Simulation summary

Crystal; Space group; System; Method; Remark; Energy of formation [eV/atom]
Y4HfGe3O14; R-3m; -; SevenNet-0+D3(BJ) (machine-learned potential); -; -3.0
TiCo2RuSi5; P3m1; -; PET-OMat-S (machine-learned potential); doubtful: it relaxed to a cell whose proportions differ from the given one's by over 8%; -0.4
Sr2LaNbO6; C2/m; -; DFT-r2SCAN; -; -3.3
Cs2LaYO4; P2/m; -; optB88-vdW; doubtful: it includes the strain energy of another functional's geometry; -3.0
Y4ZrN5; I4/m; -; PET-MAD-S 1.6 (machine-learned potential); -; -2.0
Mg3HgZn2S6; P1; P1 ordering, 50% unlike pairs; PET-MAD-S 1.6 (machine-learned potential); -; -1.2
BaPbSc4O8; F-43m; -; SCAN; doubtful: it includes the strain energy of another functional's geometry; -3.3
Li2MnSiO4; Pmn21; -; PBE+U; -; -2.7
PS2; P-3m1; -; RPA@r²SCAN; -; -0.1
Th2ZrO6; P-3m1; -; MACE-MPA-0 (machine-learned potential); -; -3.8
CdSbSe2Cl; C2/m; -; DFT-PBEsol; -; -0.6
In2BiSe; Fd-3m; -; DFT-r2SCAN; -; -0.2
NiCo6In; P4/mmm; -; DFT (LDA); -; 0.1
CaFeRhP2; F222; ordered variant in F222; DFT-PBEsol; doubtful: it relaxed to a cell whose proportions differ from the given one's by over 8%; -1.0
SrPdZnAs2; I-4m2; -; DFT-PBEsol; -; -0.7
Cu4SnO5; I4/m; -; SOGGA; -; -0.7
NbZnNO; P4/nmm; -; DFT-PBEsol; -; -0.8
Mn3FeCo4; Pmmm; -; DFT-PBEsol; -; 0.0
CsCaBiBr6; P-31m; -; PET-OMAD-S (machine-learned potential); -; -1.5
W2HfS5Te; Cm; -; r²SCAN+D3(BJ); -; -1.0
Sn3SSeTe; C2/m; C2 ordering, 57% unlike pairs; BEEF-vdW; doubtful: it includes the strain energy of another functional's geometry; -0.4
TaCo; P4/nmm; -; r²SCAN+rVV10; doubtful: it includes the strain energy of another functional's geometry; -0.1
BaSr2S3; C2/c; -; DFT-r2SCAN; -; -2.5
Ag2CuPbSe4; I-4; -; optB88-vdW; doubtful: it includes the strain energy of another functional's geometry; -0.1
Lu3O4At; P4/mmm; -; DFT-PBEsol; -; -3.1
K2BaPb2Te4; C2/m; -; DFT-r2SCAN; doubtful: it includes the strain energy of another functional's geometry; -1.1
PdAu2AgIn2; R3m; -; MS-B86bl; doubtful: it includes the strain energy of another functional's geometry; -0.1
Na2AlGaTe4; Pc; -; GAM; -; -0.4
Ge3Sn2Se5; I4/mmm; -; DFT-r2SCAN; -; -0.2
HfTa2C; Cmmm; Cmmm order with 44% unlike pairs; DFT-r2SCAN; -; -0.4
WMo2VSe8; P3m1; -; r²SCAN+D3(BJ); -; -0.7
Y5HfZn6; Immm; -; PET-MAD-S 1.6 (machine-learned potential); -; -0.3